Computed values

[r²SCAN] RaSr₂(O₂)₃ in C2/m, no. 12: K_0 = 75 GPa